Computed values

4H-SiC in P63mc, interstitial Ta, in its lowest form at each charge by DFT (r2SCAN) (remark: not checked against measurements) => (2+/3+) charge transition level above the VBM 0.64 eV, pressure coefficient of the energy separation from the VBM up to the (+3/+2) level -1 meV/GPa, d(E_C − E_T)/dp, +3/+2 level 3 meV/GPa
Mo on W's site beside an adatom of H in free-standing monolayer 2H-WS2 by r2SCAN+rVV10 (remark: the same atoms are lower as another defect; such values missed their lab check) => (0/+) charge transition level above the VBM 0.87 eV, (0/+) charge transition level below the CBM 1.10 eV, position of the +1/0 defect transition level relative to E_vac -5.08 eV
monoclinic Al₇BN₈ in Cm, indium substitutional on aluminum, chemically ordered alloy, 4b site, 4 N neighbors, mean bond length 1.90 Å by r2SCAN with HSE06 band edges (remark: the host's gap may be too narrow) => (0/2+) charge transition level above the VBM 0.34 eV, (0/2+) charge transition level below the CBM 4.75 eV
beta-Si₃N₄ in P6₃/m, hydrogen interstitial, lowest-energy configuration for each charge state by DFT (r2SCAN) (remark: not checked against measurements) => (-/+) charge transition level above the VBM 2.67 eV, pressure coefficient of the energy separation from the VBM up to the (+1/-1) level 7 meV/GPa, d(E_C − E_T)/dp, +1/-1 level 7 meV/GPa
c-BN, arsenic interstitial by DD-RSH-CAM (remark: a lower state may be missing; a charge may not be stable; the guest may have taken a host atom's site; this method missed its lab check) => (3+/4+) charge transition level above the VBM 0.17 eV, (3+/4+) charge transition level below the CBM 6.37 eV
N2 on Se's site in free-standing monolayer 2H-MoSe2 by r2SCAN+rVV10 (remark: the same atoms are lower as another defect; such values missed their lab check) => (0/+) charge transition level above the VBM 0.17 eV, (0/+) charge transition level below the CBM 1.40 eV, position of the +1/0 defect transition level relative to E_vac -5.41 eV, (-/0) charge transition level above the VBM 1.65 eV, (-/0) charge transition level below the CBM -0.08 eV, position of the 0/-1 defect transition level relative to E_vac -3.93 eV
C_Se in free-standing monolayer 2H-WSe₂ by hybrid DFT (HSE06) (remark: such values missed their lab check) => (-/0) charge transition level above the VBM 1.27 eV, (-/0) charge transition level below the CBM 0.80 eV, position of the 0/-1 defect transition level relative to E_vac -4.20 eV, (2-/-) charge transition level above the VBM 2.40 eV, (2-/-) charge transition level below the CBM -0.32 eV, position of the -1/-2 defect transition level relative to E_vac -3.08 eV
orthorhombic HfO₂ in Pca2₁, lutetium substitutional on hafnium, total magnetic moment 1 μB for q = 0 and 0 μB for q = -1 by DFT (r2SCAN) (remark: the same atoms are lower as another defect; the host itself traps this carrier about as well; this method missed its lab check) => (-/0) charge transition level above the VBM 0.04 eV, (-/0) charge transition level below the CBM 4.90 eV
zinc-blende GaSb in F-43m, Ru on Ga's site by DD-RSH-CAM (remark: an unsure finite-size correction; spin-orbit coupling matters here, and is left out; less sure for a partly filled d or f shell; a charge may not be stable; not converged with the cell's size) => (-/0) charge transition level above the VBM 0.78 eV, (-/0) charge transition level below the CBM 0.24 eV, (2-/-) charge transition level above the VBM 0.90 eV, (2-/-) charge transition level below the CBM 0.11 eV
cubic Y2O3 in Ia-3, Ge on Y's site, in its lowest form at each charge by hybrid DFT (HSE06) (remark: its two charges lie on unlike sites or axes; not checked against measurements) => (-/+) charge transition level above the VBM 3.70 eV, pressure coefficient of the energy separation from the VBM up to the (+1/-1) level 49 meV/GPa, d(E_C − E_T)/dp, +1/-1 level -20 meV/GPa
an adatom of Bi on free-standing monolayer GaSe by rev-vdW-DF2 (remark: such values missed their lab check) => (+/2+) charge transition level above the VBM -0.63 eV, (+/2+) charge transition level below the CBM 2.50 eV, position of the +2/+1 defect transition level relative to E_vac -6.65 eV, (0/+) charge transition level above the VBM 0.85 eV, (0/+) charge transition level below the CBM 1.01 eV, position of the +1/0 defect transition level relative to E_vac -5.17 eV
fluorite CaF₂, arsenic substitutional on calcium by hybrid DFT (HSE06) (remark: a charge may not be stable; the host's gap may be too narrow) => (2-/-) charge transition level above the VBM 7.32 eV, (2-/-) charge transition level below the CBM 2.13 eV, (3-/2-) charge transition level above the VBM 7.56 eV, (3-/2-) charge transition level below the CBM 1.89 eV
normal spinel MgAl₂O₄, nitrogen substitutional on oxygen by r2SCAN with HSE06 band edges (remark: the host's gap may be too narrow; this method missed its lab check) => (+/2+) charge transition level above the VBM 1.11 eV, (+/2+) charge transition level below the CBM 6.07 eV, (0/+) charge transition level above the VBM 1.64 eV, (0/+) charge transition level below the CBM 5.54 eV, (-/0) charge transition level above the VBM 2.90 eV, (-/0) charge transition level below the CBM 4.29 eV
single La impurity in hydrogenated a-SiC with 42% H, mean of per-cell minimum-energy sites by PBEsol on r2SCAN geometries (remark: not checked against measurements; the glass is a bond-switching model; charge or spin leaves the guest in some cells) => (0/+) charge transition level above the VBM 1.89 eV
monoclinic InGaZnO₄ in P2/m, fluorine substitutional on oxygen complexed with a nitrogen substitutional on oxygen, ordered cation distribution, stable (not metastable) configuration for each charge state by DD-r2SCAN (remark: the pair may not be bound; its two charges lie on unlike sites or axes; not checked against measurements) => (+/3+) charge transition level above the VBM 0.85 eV, pressure coefficient of the energy separation from the VBM up to the (+3/+1) level -37 meV/GPa, d(E_C − E_T)/dp, +3/+1 level 60 meV/GPa
monoclinic HfZrO₄ in P2₁, titanium substitutional on zirconium, ordered alloy by DD-RSH-CAM (remark: less sure for a partly filled d or f shell; this method missed its lab check) => (-/0) charge transition level above the VBM 4.11 eV, (-/0) charge transition level below the CBM 2.63 eV, (2-/-) charge transition level above the VBM 5.78 eV, (2-/-) charge transition level below the CBM 0.96 eV
substitutional N on the O site in amorphous Ga-Zn-O (Ga:Zn = 1:5), at an O position whose bonds to Zn were 1.85, 1.94, 2.02 and 2.44 Å long before the defect was created by DFT (r2SCAN) (remark: a learned potential made the glass; not checked against measurements, and a related check on crystals missed; one site in one model; includes a lasting rearrangement of the glass) => (-/+) charge transition level above the VBM 0.65 eV
wurtzite BeO in P6₃mc, hafnium substitutional on beryllium by DD-RSH-CAM (remark: spin-orbit coupling matters here, and is left out; less sure for a partly filled d or f shell; the host's gap may be too wide) => (+/2+) charge transition level above the VBM 7.04 eV, (+/2+) charge transition level below the CBM 4.63 eV, (0/+) charge transition level above the VBM 8.24 eV, (0/+) charge transition level below the CBM 3.43 eV, (-/0) charge transition level above the VBM 9.29 eV, (-/0) charge transition level below the CBM 2.38 eV
in-layer Li interstitial defect in free-standing ML 2H-MoTe₂ by rev-vdW-DF2 (remark: the same atoms are lower as another defect; such values missed their lab check) => (0/+) charge transition level above the VBM -0.04 eV, (0/+) charge transition level below the CBM 1.15 eV, position of the +1/0 defect transition level relative to E_vac -5.12 eV, (-/0) charge transition level above the VBM 0.82 eV, (-/0) charge transition level below the CBM 0.29 eV, position of the 0/-1 defect transition level relative to E_vac -4.26 eV
zircon-type ZrSiO₄, arsenic substitutional on zirconium by DD-RSH-CAM (remark: this method missed its lab check) => (-/+) charge transition level above the VBM 2.81 eV, (-/+) charge transition level below the CBM 5.17 eV
Ru atom dissolved interstitially in amorphous Nb₂O₅, mean of per-cell minimum-energy sites by PBEsol on r2SCAN geometries (remark: not checked against measurements; a learned potential made the glass) => (3+/4+) charge transition level above the VBM 1.16 eV, (2+/3+) charge transition level above the VBM 1.45 eV
ceria (CeO₂), fluorine substitutional on oxygen by r2SCAN with HSE06 band edges + a polaron self-interaction correction (remark: r2SCAN misplaces the host's 4f levels; the host's gap may be too narrow; this method missed its lab check) => (0/+) charge transition level above the VBM 3.17 eV, (0/+) charge transition level below the CBM 0.45 eV
Si, rhenium at a substitutional site, total magnetic moment 1 μB for q = 0 and 0 μB for q = -1 by DD-r2SCAN => (-/0) charge transition level above the VBM 0.44 eV, (-/0) charge transition level below the CBM 0.71 eV; vs observed: Si (Fd-3m): defect level below the conduction band = 0.07 eV (single crystal, for Re, acceptor, DLTS)
ZrO2 in Pca21, interstitial H by DD-RSH-CAM (remark: a lower state may be missing; this method missed its lab check) => (-/+) charge transition level above the VBM 4.65 eV, (-/+) charge transition level below the CBM 1.81 eV